Calculated properties

[HSE06 + SOC] Ga₃PTe₃ [No. 8]: smallest principal value of intrinsic σ/τ at 300 K = 0.00044 ×10¹⁸ per Ω m s, smallest principal value of intrinsic σ/τ at 600 K = 0.056 ×10¹⁸ per Ω m s, smallest principal value of intrinsic σ/τ at 900 K = 0.39 ×10¹⁸ per Ω m s
[r2SCAN] AgPd₂(PO₄)₂ [No. 70], at 600 K: 50% quantile of the κL-weighted phonon frequency distribution = 50 cm⁻¹, 90% quantile of the κL-weighted phonon frequency distribution = 173 cm⁻¹